DFT results

formula; system; functional; remark; result
Si dangling bond back-bonded to three Si atoms near the Al₂O₃/Si(001) interface; 0.5 Å into the Si from interface 2, the lower (001) face of Si against Al2O3, total charge 0, reaction: Si-F + H2O → Si-OH + HF; r²SCAN + transition-state theory with a kT/h prefactor; "one path at one site in one model; not checked against measurements"; "log10 of the zero-point-energy-corrected forward reaction frequency in Hz (s⁻¹) at 125 °C -3.5; log10 of the zero-point-energy-corrected forward reaction frequency in Hz (s⁻¹) at 400 °C 3.4; decadic logarithm of the ZPVE-corrected rate constant of the reverse reaction in s⁻¹ at 125 °C 0.5; decadic logarithm of the ZPVE-corrected rate constant of the reverse reaction in s⁻¹ at 400 °C 5.8"
regular Si-Si bonding site near the interface of Si(001) with Si₄O₅N₂; 1.0 Å into the Si from interface 1, total charge 0, reaction: Si-Si + H2S → Si-SH + H-Si; HISS + transition-state theory with a kT/h prefactor; "one path at one site in one model; not checked against measurements"; "log10 of the zero-point-energy-corrected forward reaction frequency in Hz (s⁻¹) at 125 °C -10.1; log10 of the zero-point-energy-corrected forward reaction frequency in Hz (s⁻¹) at 400 °C -0.5; decadic logarithm of the ZPVE-corrected rate constant of the reverse reaction in s⁻¹ at 125 °C -1.5; decadic logarithm of the ZPVE-corrected rate constant of the reverse reaction in s⁻¹ at 400 °C 4.6"
vacant O site near the junction of SiO₂ with the (001) surface of Si; 0.0 Å into the Si from interface 1, total charge 0, reaction: Si-Si + NH3 → Si-NH2 + H-Si; HISS + transition-state theory with a kT/h prefactor; "one path at one site in one model; the bonds that change differ from those named; may include a change elsewhere in the stack; more than one step, with one saddle converged; not checked against measurements"; "log10 of the zero-point-energy-corrected forward reaction frequency in Hz (s⁻¹) at 125 °C -10.8; log10 of the zero-point-energy-corrected forward reaction frequency in Hz (s⁻¹) at 400 °C -0.9; decadic logarithm of the ZPVE-corrected rate constant of the reverse reaction in s⁻¹ at 125 °C -5.9; decadic logarithm of the ZPVE-corrected rate constant of the reverse reaction in s⁻¹ at 400 °C 2.0"
SiO2 on Si0.75Ge0.25(110) strained to Si; Si dangling bond (backed by three Si, a centre of the Pb family) near the interface, 0.9 Å into the Si0.75Ge0.25 from interface 1, total charge 0, reaction: Si-H → bare Si + H on a nearby anion; RPBE + transition-state theory with a kT/h prefactor; "one path at one site in one model; the same calculation in HSE06 missed its lab check"; "log10 of the zero-point-energy-corrected forward reaction frequency in Hz (s⁻¹) at 125 °C -10.5; log10 of the zero-point-energy-corrected forward reaction frequency in Hz (s⁻¹) at 400 °C -0.7"
V_O near the orthorhombic Hf₀.₅Zr₀.₅O₂(100)/amorphous Al₂O₃ interface; 5.1 Å into the amorphous Al2O3 from interface 1, total charge +1, reaction: H in the O vacancy → the vacancy + H on a nearby anion; HISS + transition-state theory with a kT/h prefactor; "one path at one site in one model; an end point may not be fully relaxed; not checked against measurements"; "log10 of the zero-point-energy-corrected forward reaction frequency in Hz (s⁻¹) at 125 °C -29.1; log10 of the zero-point-energy-corrected forward reaction frequency in Hz (s⁻¹) at 400 °C -11.7"
V_N near the interface of coherently strained Al₀.₅Ga₀.₅N on GaN(0001); 1.0 Å into the Al0.5Ga0.5N from interface 1, the Ga face, (0001), of GaN against Al0.5Ga0.5N, total charge +2, reaction: H in the N vacancy → the vacancy + H on a nearby anion; HISS + transition-state theory with a kT/h prefactor; "one path at one site in one model; not checked against measurements"; "log10 of the zero-point-energy-corrected forward reaction frequency in Hz (s⁻¹) at 125 °C -20.5; log10 of the zero-point-energy-corrected forward reaction frequency in Hz (s⁻¹) at 400 °C -6.6"
regular O atom near the interface of amorphous SiO2 on rutile SnO2(101); 5.8 Å into the amorphous SiO2 from interface 1, total charge +1, reaction: O-H → H on another O, sought towards the channel's middle; HISS + transition-state theory with a kT/h prefactor; "one path at one site in one model; not checked against measurements"; "log10 of the zero-point-energy-corrected forward reaction frequency in Hz (s⁻¹) at 125 °C 6.7; log10 of the zero-point-energy-corrected forward reaction frequency in Hz (s⁻¹) at 400 °C 9.5; decadic logarithm of the ZPVE-corrected rate constant of the reverse reaction in s⁻¹ at 125 °C 0.3; decadic logarithm of the ZPVE-corrected rate constant of the reverse reaction in s⁻¹ at 400 °C 5.7"
O vacancy near the SiO₂/GaN interface, polar faces of GaN; 6.1 Å into the amorphous SiO2 from interface 1, the Ga face, (0001), of GaN against SiO2, total charge 0, reaction: Si-Si + H2 → Si-H + H-Si; HSE06 + transition-state theory with a kT/h prefactor; "one path at one site in one model; may include a change elsewhere in the stack; not checked against measurements"; "log10 of the zero-point-energy-corrected forward reaction frequency in Hz (s⁻¹) at 125 °C -12.7; log10 of the zero-point-energy-corrected forward reaction frequency in Hz (s⁻¹) at 400 °C -2.0; decadic logarithm of the ZPVE-corrected rate constant of the reverse reaction in s⁻¹ at 125 °C -34.8; decadic logarithm of the ZPVE-corrected rate constant of the reverse reaction in s⁻¹ at 400 °C -15.0"
vacant O site near the boundary between non-crystalline La₂O₃ and non-crystalline SiO₂; 1.2 Å into the amorphous SiO2 from interface 1, total charge 0, reaction: Si-Si + HF → Si-F + H-Si; r²SCAN + transition-state theory with a kT/h prefactor; "one path at one site in one model; may include a change elsewhere in the stack; not checked against measurements"; "log10 of the zero-point-energy-corrected forward reaction frequency in Hz (s⁻¹) at 125 °C -4.5; log10 of the zero-point-energy-corrected forward reaction frequency in Hz (s⁻¹) at 400 °C 2.8"
V_O centre in the near-interface region of Al₂O₃ on cation-terminated In₀.₅Ga₀.₅As(001); 1.0 Å into the amorphous Al2O3 from interface 1, the upper cation-terminated (001) face of In0.5Ga0.5As against Al2O3, total charge 0, reaction: the O vacancy + H2 → 2 H on its cations; HSE06 + transition-state theory with a kT/h prefactor; "one path at one site in one model; not checked against measurements"; "log10 of the zero-point-energy-corrected forward reaction frequency in Hz (s⁻¹) at 125 °C 8.6; log10 of the zero-point-energy-corrected forward reaction frequency in Hz (s⁻¹) at 400 °C 10.6; decadic logarithm of the ZPVE-corrected rate constant of the reverse reaction in s⁻¹ at 125 °C -7.7; decadic logarithm of the ZPVE-corrected rate constant of the reverse reaction in s⁻¹ at 400 °C 1.0"
V_O near the a-SiO₂/β-Ga₂O₃(2̄01) interface; 0.9 Å into the β-Ga2O3 from interface 2, total charge +1, reaction: H in the O vacancy → the vacancy + H on a nearby anion; HISS + transition-state theory with a kT/h prefactor; "one path at one site in one model; not checked against measurements"; "log10 of the zero-point-energy-corrected forward reaction frequency in Hz (s⁻¹) at 125 °C -8.7; log10 of the zero-point-energy-corrected forward reaction frequency in Hz (s⁻¹) at 400 °C 0.4"
a regular Si-O bond near the interface of amorphous HfO2 on amorphous SiO2 (model 2); 0.7 Å into the amorphous SiO2 from interface 1, total charge 0, reaction: Si-O + H2 → Si-H + H-O; HISS + transition-state theory with a kT/h prefactor; "one path at one site in one model; not checked against measurements"; "log10 of the zero-point-energy-corrected forward reaction frequency in Hz (s⁻¹) at 125 °C -24.0; log10 of the zero-point-energy-corrected forward reaction frequency in Hz (s⁻¹) at 400 °C -8.7; decadic logarithm of the ZPVE-corrected rate constant of the reverse reaction in s⁻¹ at 125 °C 4.9; decadic logarithm of the ZPVE-corrected rate constant of the reverse reaction in s⁻¹ at 400 °C 8.4"
a Ga dangling bond (backed by three N) near the interface of SiO2 on the polar faces of Al0.25Ga0.75N; 0.6 Å into the Al0.25Ga0.75N from interface 1, the metal face, (0001), of Al0.25Ga0.75N against SiO2, total charge 0, reaction: Ga• + H2O → Ga-OH + H; r²SCAN+rVV10 + transition-state theory with a kT/h prefactor; "one path at one site in one model; the released atom ends up bonded, not free; more than one step, with one saddle converged; not checked against measurements"; "log10 of the zero-point-energy-corrected forward reaction frequency in Hz (s⁻¹) at 125 °C -5.1; log10 of the zero-point-energy-corrected forward reaction frequency in Hz (s⁻¹) at 400 °C 2.5"
Si dangling bond back-bonded to three Si atoms near the HfO₂/Si(001) interface; 0.7 Å into the Si from interface 2, the lower (001) face of Si against HfO2, total charge 0, reaction: Si-H → bare Si + H on a nearby anion; HSE06 + transition-state theory with a kT/h prefactor; "one path at one site in one model; this method missed its lab check"; "log10 of the zero-point-energy-corrected forward reaction frequency in Hz (s⁻¹) at 125 °C -2.0; log10 of the zero-point-energy-corrected forward reaction frequency in Hz (s⁻¹) at 400 °C 4.3"
regular As-As bond near the Al₂O₃/As-terminated GaAs(001) interface; 1.0 Å into the GaAs from interface 1, the upper As-terminated (001) face of GaAs against Al2O3, total charge +1, reaction: among the atoms of As-H-As, a step that breaks As-As and As-H and forms As-As and As-H; HISS + transition-state theory with a kT/h prefactor; "one path at one site in one model; a more direct path may be much lower; a lower spin state wasn't relaxed; not checked against measurements"; "log10 of the zero-point-energy-corrected forward reaction frequency in Hz (s⁻¹) at 125 °C -0.8; log10 of the zero-point-energy-corrected forward reaction frequency in Hz (s⁻¹) at 400 °C 5.1; decadic logarithm of the ZPVE-corrected rate constant of the reverse reaction in s⁻¹ at 125 °C -4.7; decadic logarithm of the ZPVE-corrected rate constant of the reverse reaction in s⁻¹ at 400 °C 2.7"
threefold-coordinated Ge with two Si and one Ge neighbours and an unpaired dangling bond, near SiO₂ on relaxed Si₀.₂₅Ge₀.₇₅(001); 0.9 Å into the Si0.25Ge0.75 from interface 1, total charge 0, reaction: Ge• + HF → Ge-F + H; r²SCAN + transition-state theory with a kT/h prefactor; "one path at one site in one model; the released atom ends up bonded, not free; an end point may not be fully relaxed; not checked against measurements"; "log10 of the zero-point-energy-corrected forward reaction frequency in Hz (s⁻¹) at 125 °C 0.5; log10 of the zero-point-energy-corrected forward reaction frequency in Hz (s⁻¹) at 400 °C 5.8"
regular near-interface Si-N bond for nitrided SiO₂ on polar-face 4H-SiC; 1.6 Å into the amorphous SiO2 from interface 1, the Si face, (0001), of 4H-SiC against nitrided SiO2, total charge 0, reaction: Si-N + H2 → Si-H + H-N; RPBE + transition-state theory with a kT/h prefactor; "one path at one site in one model; may include a change elsewhere in the stack; not checked against measurements"; "log10 of the zero-point-energy-corrected forward reaction frequency in Hz (s⁻¹) at 125 °C -18.4; log10 of the zero-point-energy-corrected forward reaction frequency in Hz (s⁻¹) at 400 °C -5.4; decadic logarithm of the ZPVE-corrected rate constant of the reverse reaction in s⁻¹ at 125 °C -1.3; decadic logarithm of the ZPVE-corrected rate constant of the reverse reaction in s⁻¹ at 400 °C 4.8"
2Ga+1Al-backed N dangling-bond trap near Si₃N₄ on polar-face Al₀.₂₅Ga₀.₇₅N; 1.0 Å into the Al0.25Ga0.75N from interface 2, the N face, (000-1), of Al0.25Ga0.75N against Si3N4, total charge 0, reaction: N-H → bare N + H on a nearby anion; HSE06 + transition-state theory with a kT/h prefactor; "one path at one site in one model; the bonds that change differ from those named; not checked against measurements"; "log10 of the zero-point-energy-corrected forward reaction frequency in Hz (s⁻¹) at 125 °C 5.7; log10 of the zero-point-energy-corrected forward reaction frequency in Hz (s⁻¹) at 400 °C 8.8; decadic logarithm of the ZPVE-corrected rate constant of the reverse reaction in s⁻¹ at 125 °C -0.9; decadic logarithm of the ZPVE-corrected rate constant of the reverse reaction in s⁻¹ at 400 °C 5.0"
native O atom near the a-Al₂O₃/ZnO(112̄0) interface; 5.3 Å into the amorphous Al2O3 from interface 2, total charge +1, reaction: among the atoms of O-H, a step that breaks O-Al, Al-O, Al-O, Al-O and O-H and forms O-H, Al-O, Al-O, Al-O, Al-O and Al-O; HSE06 + transition-state theory with a kT/h prefactor; "one path at one site in one model; a more direct path may be much lower; HSE06 and r2SCAN have different tops; not checked against measurements"; "log10 of the zero-point-energy-corrected forward reaction frequency in Hz (s⁻¹) at 125 °C -2.4; log10 of the zero-point-energy-corrected forward reaction frequency in Hz (s⁻¹) at 400 °C 4.1"
native O atom near the a-Al₂O₃/SnO(001) interface; 6.0 Å into the amorphous Al2O3 from interface 1, total charge +1, reaction: O-H → H on another O, sought towards the channel's middle; HISS + transition-state theory with a kT/h prefactor; "one path at one site in one model; not checked against measurements"; "log10 of the zero-point-energy-corrected forward reaction frequency in Hz (s⁻¹) at 125 °C 5.2; log10 of the zero-point-energy-corrected forward reaction frequency in Hz (s⁻¹) at 400 °C 8.6"
threefold-coordinated Ge with two Si and one Ge neighbours and an unpaired dangling bond, near SiO₂ on relaxed Si₀.₅Ge₀.₅(001); 0.5 Å into the Si0.5Ge0.5 from interface 2, total charge 0, reaction: Ge-H + H′2 → Ge-H′ + HH′; HISS + transition-state theory with a kT/h prefactor; "one path at one site in one model; the same calculation in HSE06 missed its lab check"; "log10 of the zero-point-energy-corrected forward reaction frequency in Hz (s⁻¹) at 125 °C -18.6; log10 of the zero-point-energy-corrected forward reaction frequency in Hz (s⁻¹) at 400 °C -5.5; decadic logarithm of the ZPVE-corrected rate constant of the reverse reaction in s⁻¹ at 125 °C -18.7; decadic logarithm of the ZPVE-corrected rate constant of the reverse reaction in s⁻¹ at 400 °C -5.6"
vacant O site near the junction of GeO₂ with the (001) surface of Ge; 5.1 Å into the amorphous GeO2 from interface 2, total charge +1, reaction: among the atoms of Ge-H-Ge, a step that breaks Ge-H and forms O-H; HSE06 + transition-state theory with a kT/h prefactor; "one path at one site in one model; a more direct path may be much lower; not checked against measurements"; "log10 of the zero-point-energy-corrected forward reaction frequency in Hz (s⁻¹) at 125 °C -18.6; log10 of the zero-point-energy-corrected forward reaction frequency in Hz (s⁻¹) at 400 °C -5.5; decadic logarithm of the ZPVE-corrected rate constant of the reverse reaction in s⁻¹ at 125 °C -14.7; decadic logarithm of the ZPVE-corrected rate constant of the reverse reaction in s⁻¹ at 400 °C -3.2"
threefold-coordinated Si atom bonded to two Si and one O, close to the HfSiO₄/Si(001) interface; 0.6 Å into the Si from interface 2, the lower (001) face of Si against HfSiO4, total charge 0, reaction: Si-H + H2O → Si-OH + H2; r²SCAN + transition-state theory with a kT/h prefactor; "one path at one site in one model; not checked against measurements"; "log10 of the zero-point-energy-corrected forward reaction frequency in Hz (s⁻¹) at 125 °C -4.2; log10 of the zero-point-energy-corrected forward reaction frequency in Hz (s⁻¹) at 400 °C 3.0; decadic logarithm of the ZPVE-corrected rate constant of the reverse reaction in s⁻¹ at 125 °C -4.1; decadic logarithm of the ZPVE-corrected rate constant of the reverse reaction in s⁻¹ at 400 °C 3.1"
oxygen vacancy near the Al₂O₃/Al₀.₂₅Ga₀.₇₅N(0001) interface; 4.7 Å into the amorphous Al2O3 from interface 2, the N face, (000-1), of Al0.25Ga0.75N against Al2O3, total charge +1, reaction: H in the O vacancy → the vacancy + H on a nearby anion; HISS + transition-state theory with a kT/h prefactor; "one path at one site in one model; not checked against measurements"; "log10 of the zero-point-energy-corrected forward reaction frequency in Hz (s⁻¹) at 125 °C -29.8; log10 of the zero-point-energy-corrected forward reaction frequency in Hz (s⁻¹) at 400 °C -12.1; decadic logarithm of the ZPVE-corrected rate constant of the reverse reaction in s⁻¹ at 125 °C 10.4; decadic logarithm of the ZPVE-corrected rate constant of the reverse reaction in s⁻¹ at 400 °C 11.7"
vacant O site near the junction of SiO₂ with the (001) surface of Ge; 0.5 Å into the amorphous SiO2 from interface 1, total charge 0, reaction: Si-Ge + H2O → Si-OH + H-Ge; r²SCAN + transition-state theory with a kT/h prefactor; "one path at one site in one model; may include a change elsewhere in the stack; more than one step, with one saddle converged; not checked against measurements"; "log10 of the zero-point-energy-corrected forward reaction frequency in Hz (s⁻¹) at 125 °C 0.7; log10 of the zero-point-energy-corrected forward reaction frequency in Hz (s⁻¹) at 400 °C 5.9; decadic logarithm of the ZPVE-corrected rate constant of the reverse reaction in s⁻¹ at 125 °C -4.4; decadic logarithm of the ZPVE-corrected rate constant of the reverse reaction in s⁻¹ at 400 °C 2.9"
an N dangling bond (backed by two Si) near the interface of SiO2 on Si3N4; 6.6 Å into the amorphous Si3N4 from interface 2, total charge 0, reaction: N-H → bare N + H on a nearby anion; HSE06 + transition-state theory with a kT/h prefactor; "one path at one site in one model; not checked against measurements"; "log10 of the zero-point-energy-corrected forward reaction frequency in Hz (s⁻¹) at 125 °C -6.4; log10 of the zero-point-energy-corrected forward reaction frequency in Hz (s⁻¹) at 400 °C 1.7"
V_O near the interface of HfO₂/SiO₂ on Si₀.₅Ge₀.₅(001) pseudomorphically strained to Si; 0.3 Å into the Si0.5Ge0.5 from interface 1, the upper (001) face of Si0.5Ge0.5 against SiO2, total charge 0, reaction: Si-Si + H2O → Si-OH + H-Si; HSE06 + transition-state theory with a kT/h prefactor; "one path at one site in one model; the molecule starts bonded to another atom; not checked against measurements"; "log10 of the zero-point-energy-corrected forward reaction frequency in Hz (s⁻¹) at 125 °C -26.7; log10 of the zero-point-energy-corrected forward reaction frequency in Hz (s⁻¹) at 400 °C -10.3"
In dangling-bond defect (two In–P back bonds, one In–O) in the interfacial region of Al₂O₃ on In-terminated InP(001); 0.4 Å into the InP from interface 2, the lower cation-terminated (001) face of InP against Al2O3, total charge 0, reaction: In-H + H2O → In-OH + H2; r²SCAN+rVV10 + transition-state theory with a kT/h prefactor; "one path at one site in one model; an end point may not be fully relaxed; the path dips below its start; not checked against measurements"; "log10 of the zero-point-energy-corrected forward reaction frequency in Hz (s⁻¹) at 125 °C 4.0; log10 of the zero-point-energy-corrected forward reaction frequency in Hz (s⁻¹) at 400 °C 7.9"
threefold-coordinated Ge atom bonded to two Ge and one O, close to the Al₂O₃/Ge(001) interface; 0.3 Å into the Ge from interface 2, the lower (001) face of Ge against Al2O3, total charge 0, reaction: Ge-H + HF → Ge-F + H2; HISS + transition-state theory with a kT/h prefactor; "one path at one site in one model; the reactants have a lower arrangement; not checked against measurements"; "log10 of the zero-point-energy-corrected forward reaction frequency in Hz (s⁻¹) at 125 °C -5.1; log10 of the zero-point-energy-corrected forward reaction frequency in Hz (s⁻¹) at 400 °C 2.5"
V_O near the orthorhombic Hf₀.₅Zr₀.₅O₂(100)/amorphous SiO₂ interface; 5.0 Å into the amorphous SiO2 from interface 1, total charge 0, reaction: Si-Si + HF → Si-F + H-Si; HISS + transition-state theory with a kT/h prefactor; "one path at one site in one model; may include a change elsewhere in the stack; not checked against measurements"; "log10 of the zero-point-energy-corrected forward reaction frequency in Hz (s⁻¹) at 125 °C -4.6; log10 of the zero-point-energy-corrected forward reaction frequency in Hz (s⁻¹) at 400 °C 2.8; decadic logarithm of the ZPVE-corrected rate constant of the reverse reaction in s⁻¹ at 125 °C -26.4; decadic logarithm of the ZPVE-corrected rate constant of the reverse reaction in s⁻¹ at 400 °C -10.1"
O dangling bond (backed by one Hf) near the interface of amorphous HfO₂ on monolayer MoS₂; 1.4 Å into the amorphous HfO2 from interface 1, total charge 0, reaction: O-H + H′2 → O-H′ + HH′; RPBE + transition-state theory with a kT/h prefactor; "one path at one site in one model; more than one step, with one saddle converged; not checked against measurements"; "log10 of the zero-point-energy-corrected forward reaction frequency in Hz (s⁻¹) at 125 °C -0.6; log10 of the zero-point-energy-corrected forward reaction frequency in Hz (s⁻¹) at 400 °C 5.1; decadic logarithm of the ZPVE-corrected rate constant of the reverse reaction in s⁻¹ at 125 °C -0.5; decadic logarithm of the ZPVE-corrected rate constant of the reverse reaction in s⁻¹ at 400 °C 5.2"
an O vacancy near the interface of Al2SiO5 on GaN(0001); 3.0 Å into the amorphous Al2SiO5 from interface 1, the Ga face, (0001), of GaN against Al2SiO5, total charge 0, reaction: the O vacancy + H2 → 2 H on its cations; HSE06 + transition-state theory with a kT/h prefactor; "one path at one site in one model; may include a change elsewhere in the stack; not checked against measurements"; "log10 of the zero-point-energy-corrected forward reaction frequency in Hz (s⁻¹) at 125 °C 3.0; log10 of the zero-point-energy-corrected forward reaction frequency in Hz (s⁻¹) at 400 °C 7.3; decadic logarithm of the ZPVE-corrected rate constant of the reverse reaction in s⁻¹ at 125 °C -3.3; decadic logarithm of the ZPVE-corrected rate constant of the reverse reaction in s⁻¹ at 400 °C 3.6"